Computed values

formula, symmetry, method, plasma frequency [eV], root mean square (RMS) electron velocity on the Fermi surface [×10⁵ m/s], figure of merit ρ_0λ [×10⁻¹⁶ Ω m²], "ħω_p,min [eV]", maximum plasma frequency [eV], ρλ along the most favorable axis [×10⁻¹⁶ Ω m²]
Ti2GeSi3, No. 20, r2SCAN, 5.12, 6.33, 12.9, 4.96, 5.33, 11.1
CuPtSbS2, Cmc21, r2SCAN, 0.60, 2.27, 333, 0.52, 0.66, 281
Ba2SrZn3, P4/mmm, r2SCAN, 4.37, 5.99, 16.1, 4.02, 4.54, 14.4
Cr4VTe8 (chromium vanadium telluride), No. 164, r2SCAN+rVV10, 1.93, 3.58, 51.3, 1.86, 1.97, 50.0
Cu3Cr4S8, R3m, r2SCAN, 1.33, 1.80, 56.1, 1.16, 1.41, 51.1
Ce-Pu-Co compound CePu4Co3, No. 127, r2SCAN, 1.47, 1.23, 31.7, 1.42, 1.55, 31.4
Dy6FeSb2 (dysprosium iron antimonide), No. 189, r2SCAN+rVV10, 2.04, 2.38, 30.6, 1.89, 2.31, 23.7
Rh-Ir-Sn compound RhIr2Sn4, No. 166, r2SCAN, 5.18, 7.58, 14.7, 2.86, 6.02, 10.9
Y-Au-Zn compound Y2AuZn3, No. 69, r2SCAN, 4.56, 5.15, 13.4, 4.22, 5.07, 9.94
Ba-Ca-Ga compound BaCa2Ga2, No. 139, r2SCAN, 2.57, 3.09, 25.0, 2.22, 3.16, 17.0
Gd-Ir compound Gd3Ir, No. 62, r2SCAN, 1.75, 2.17, 37.5, 1.69, 1.86, 32.4
Ba2Au4In3Ge (barium gold indium germanide), No. 115, r2SCAN, 4.08, 5.50, 17.5, 2.41, 4.69, 13.0